[revPBE] Rh3Co3Al2 (space group P-6m2): D(E) averaged from about 0.2 eV below to about 0.2 eV above EF = 1.500 states/eV per atom, spin polarisation near the Fermi level = -43.33 %, maximum site-projected spin moment = 1.537 μB
[PBEsol] hexagonal Co6MoW (space group P-6m2, No. 187), pressure: 15 GPa: D(E) averaged from about 0.2 eV below to about 0.2 eV above EF = 0.879 states/eV per atom, spin polarisation near the Fermi level = 0.66 %, maximum site-projected spin moment = 0.222 μB
[revPBE] WReO6 (space group P4/mmm) (remark: without LO-TO splitting): ω_max(Γ) = 947 1/cm
[HSE06@PBE] rhombohedral In6O12W (space group R-3, No. 148), +2% [11-20] uniaxial strain: calculated minimum direct band gap = 3.614 eV